| compound | symmetry | case | theory | remark | result | expt. |
|---|---|---|---|---|---|---|
| substitutional N at the O site in a-InGaZnO with In:Ga:Zn = 1:3:2 | - | O position with an original first shell of Ga at 1.84 Å, Zn at 1.89 Å and In at 2.16 Å, EC − EF = 0, w.r.t. ½N2 and ½O2 | HISS | a learned potential made the glass; not checked against measurements, and a related check on crystals missed; a single hole may be bound too weakly; one site in one model; may include the glass's own relaxation | charged-state formation energy (q = 0) 4.52 eV | - |
| interstitial hydrogen in amorphous indium zinc oxide (In:Zn = 1:3) | - | charge +1, hydroxyl O bonded to In at 2.10, 2.20 and 2.32 Å, next O at 1.92 Å from H | DFT-r2SCAN | a learned potential made the glass; this method's wavenumbers just missed their lab check | O-H stretching vibration wavenumber without anharmonic correction 3562 1/cm; O–H bond length 0.973 Å; H Bader charge 0.58 e | - |
| Ta-site Sb in amorphous TaN | - | mean across local environments, one per site | PBEsol on r²SCAN geometries | not checked against measurements; a learned potential made the glass | formation energy of the substitutional atom, bulk Sb and Ta references 4.12 eV | - |
| baddeleyite (zirconia) | - | defect pair of Zr-site Y and a H interstitial defect, charge 0, C1 symmetry, local vibrational mode: the highest of 2, mainly a stretch of O-H | RPBE at r²SCAN's lattice | - | harm. freq. 3478 1/cm | - |
| O dangling bond backed by a single Hf near the interface of amorphous HfO2 deposited on monolayer WS2 | - | 2.0 Å into the a-HfO2 from interface 1 | r²SCAN+rVV10 | one site in one model; shallow levels aren't counted | charge state of lowest formation energy for EF at the WS2 monolayer VBM 0.00 e; energetically most favourable defect charge with the Fermi level at the CB edge of a single WS2 layer -1 e | - |
| the reaction SiH2SiH2* → 2 SiH2* on Si-terminated NbSi2(10-12) | - | - | harmonic transition-state theory on rev-vdW-DF2 | this method missed its lab check on barriers; an adsorbate has partly split | log10(k1/s⁻¹), forward step, T = 200 °C 9.1; log10(k1/s⁻¹), forward step, T = 300 °C 9.7; log10(k1/s⁻¹), forward step, T = 400 °C 10.1 | - |
| the aqueous reaction NH3 + Si(OH)(OSiH3)3 → Si(NH2)(OSiH3)3 + H2O | - | undissociated molecules at 1 mol/L in pure water, no explicit solvent | LC-ωPBE-D3(BJ)/SMD//B3LYP-D4 | checked against only a few measurements | Gibbs free energy change for the reaction at 25 °C 40.6 kJ/mol | - |
| GeSi3 | No. 115 | Ge-site Ni, ordered alloy | DFT-r2SCAN | this charge state isn't settled | distance between Ni and its nearest neighbor Si in the 0 charge state 2.23 Å; off-centre displacement of the Ni atom at charge 0 0.06 Å | - |
| TiN(100) (clean surface) | - | (1-ethyl-1,4-cyclohexadiene)(ethylbenzene)ruthenium adsorbed on a full inhibitor layer of butanal (bound by butanal → C4H7O* + ½ H2; 5.6 per nm²), less one molecule per cell,, supercell area of 1.78 nm² | r²SCAN+rVV10 | not checked against measurements | E_ads of the molecule (negative = bound) -0.76 eV | - |
| gas-phase reaction [AgI]2 → 2 AgI | - | - | a collision-limit estimate on r²SCAN-D4//PBE0-D3(BJ) | not checked against measurements | log10 of the upper-bound first-order rate constant (s⁻¹) in the high-pressure limit at 200 °C -4.8; log10 of the upper-bound first-order rate constant (s⁻¹) in the high-pressure limit at 300 °C -1.0; log10 of the upper-bound first-order rate constant (s⁻¹) in the high-pressure limit at 400 °C 1.7 | - |
| sublimation 1/2 Al2(StBu)6(s) → AlC12H27S3(g) | - | molecular crystal, space group P-1, 1 formula unit per primitive cell, an ordered model of a disordered crystal | rev-vdW-DF2 | this method missed its lab check on differences between like compounds; this functional's sublimation energies depend on the pseudopotentials | energy of sublimation in the static-lattice approximation 172.6 kJ/mol; ΔH_sub(298 K) estimated as ΔE_static − 2RT 167.6 kJ/mol | - |
| gas-phase reaction Hf(NMe2)3(NEtMe) → HfH(NMe2)3 + MeN=CHMe | - | - | transition-state theory on r²SCAN-D4//PBE0-D3(BJ) | not checked against measurements; the saddle lies below the separated products | log10 of the first-order rate coefficient at the high-pressure limit, in s⁻¹, at 200 °C -5.0; log10 of the first-order rate coefficient at the high-pressure limit, in s⁻¹, at 300 °C -1.9; log10 of the first-order rate coefficient at the high-pressure limit, in s⁻¹, at 400 °C 0.4 | - |
| the first intermediate in the aqueous cleavage of the Ge-Si bond of Ge(SiH3)(OH)2-SiH3 (a cluster model of SiGe) by HF2⁻ | - | 1 further explicit water, etchant at 1 mol/L, associative path; at this point: adduct | B3LYP-D4/C-PCM | - | germanium–silicon separation along the bond to the leaving group 2.392 Å; Ge–F bond distance (new bond) 2.116 Å; bond angle between the newly attached and departing groups 83 deg | - |
| unsupported 4-cation-layer Hf0.5Zr0.5O2 (110) slab cleaved from the monoclinic P21/c phase | - | alternately stacked hafnium and zirconium planes, uncoated | LDA on r²SCAN+rVV10 geometries | not checked against measurements | surface energy (mean of both faces) 1.6 J m-2; relative energy with the bulk monoclinic (P21/c) phase set to zero 941.3 meV per cation; energy of the uncleaved crystal above the bulk monoclinic phase (space group P21/c) 0.3 meV per cation; abs(E_vac(top face) − E_vac(bottom face)) 0.03 eV | - |
| InAl7N8 (indium aluminum nitride) | No. 8 | Al-site Sn, ordered compound, not a random alloy, Wyckoff site 2a, 4 × N at d_avg = 1.91 Å | DFT-r2SCAN | - | number of unpaired spins in charge state +1 0.0; number of unpaired spins in charge state 0 1 | - |
| gas-phase EI fragmentation NbS2 + e⁻ → [NbS]⁺ + S + 2e⁻ | - | - | CCSD(T)//ωB97X-D3(BJ) | not checked against measurements | Eth (thermochemical, 0 K) 12.37 eV | - |
| 4H-silicon carbide | - | C-site Ti, polytype 4H, h site, charge q = +2, relaxed off-site into a configuration resembling Ti_i–V_C, free-carrier scattering omitted, directional average | PBEsol (partly with r²SCAN force constants) + T-matrix and Boltzmann transport | the same calculation in r2SCAN missed its lab check on dopants that give free carriers; the defect's scattering is probably a little low; from a small supercell, whose images affect the defect strongly | n_defect for a 10% reduction in κL at room temperature 1.9e+18 cm⁻³; n_defect for a 50% reduction in κL at room temperature 3.3e+19 cm⁻³ | - |
| CH2-bridged OSG (SiCOH) with CH2 at 25% of the bridging sites (modeled as Si32C16O48H32) | - | one CO2 molecule, static geometry at the minimum-energy site of one simulation cell, centre 2.7 Å from the closest atom of the guest-free glass, closest contact O···H = 2.53 Å | r²SCAN+rVV10 | the glass is a bond-switching model | net AIM charge on the molecule -0.01 e; maximum bond length in the molecule 1.170 Å; max. glass-atom displacement 0.16 Å; strain energy E_strain of the host glass 0.01 eV | - |
| diamond cubic silicon | No. 227 | - | HSE06 (as a correction to r²SCAN forces) | - | lattice parameter a 5.432 Å | a = 5.43 Å (diamond, 300 K) |
| clean (111) surface of Ir | - | reaction Br* + H* → HBr (ligand's removal by adsorbed hydrogen; following HBr → Br* + H*), surface supercell of 1.02 nm² | r²SCAN+rVV10 | not checked against measurements | overall reaction energy, products separated 2.02 eV; energy change of reaction up to the adsorbed products 1.55 eV; desorption energy of the gas-phase product 0.47 eV | - |
| anatase titanium dioxide | No. 141 | Ti-site Pt | r²SCAN with HSE06 band edges | - | minimum stable charge q_min -2 e | - |
| gas-phase dissociative ionization e⁻ + La(iPrCp)3 → La(iPrCp)2⁺ (rearranged) + iPrCp + 2 e⁻ | - | - | PBE0-D3(BJ)//ωB97X-D3(BJ) | not checked against measurements | Eth (thermochemical, 0 K) 8.27 eV | - |
| amorphous InGaZnO4 (cooled at 270 K/ps) | - | In atom (neighbours O at 2.02, 2.03, 2.08 and 2.12 Å; nearest metal Zn at 3.18 Å; 5.23 Å from the defect) at an O vacancy (charge +1; the missing O was bonded to 2 In and 1 Ga; nearest metals Ga at 1.8 Å, In at 2.0 Å, In at 2.5 Å, Ga at 3.5 Å and In at 3.5 Å) | HSE06 on r²SCAN geometries | a learned potential made the glass; this form is never the stable one in HSE06 | s-orbital spin population in the atom's PAW sphere 0.003 electrons; p component of the local spin magnetization in the PAW sphere 0.002 electrons; net spin of d character in the atom's projector augmented-wave sphere 0.001 electrons | - |
| beta-gallium oxide | - | O-site H, O site (CN = 3, 2 tetrahedral Ga neighbors), Q = +1, w/o free-carrier scattering, defect conc. 1E20/cm3 | r²SCAN + T-matrix and Boltzmann transport | this method missed its lab check on dopants that give free carriers; the defect's scattering is probably a little low; the longest shear waves are probably too slow | ⟨τph-def⁻¹⟩ at 1 THz 0.18 ns⁻¹ | - |